gaseous La(allyl)3⁻, doublet, anion of: tris(allyl)lanthanum by ωB97X-D3(BJ) -> Hirshfeld charge on La 0.42 e, least positive Hirshfeld charge on one allyl ligand -0.50 e, most positive Hirshfeld charge on one allyl ligand -0.43 e, Hirshfeld spin population on the La atom 0.58, lowest Hirshfeld spin population on one allyl ligand 0.08, highest Hirshfeld spin population on one allyl ligand 0.17
gaseous La(SiMe3)Cl2⁻, doublet, rearranged, anion of: dichloro(trimethylsilyl)lanthanum by ωB97X-D3(BJ) -> Hirshfeld charge on La 0.23 e, Hirshfeld charge per Cl atom -0.41 e, Hirshfeld spin population on the La atom 0.93, Hirshfeld spin on each Cl 0.01